Computed values

Within DD-PBE0 on HSE06 geometries, a Ca substitutional on Al neighboring a Ca substitutional on Al (Ca(Al)–Ca(Al)) in aluminium nitride (charge -1, spin 1/2, about Cs symmetry, nucleus: Al with 4 N at 1.87 to 1.90 Å, 4.5 Å from the atom with the most spin, mean of 2 alike) (remark: the sign means little, as η is near 1) is found to have a ²⁷Al nuclear quadrupole coupling constant (NQCC) of -2.37 MHz.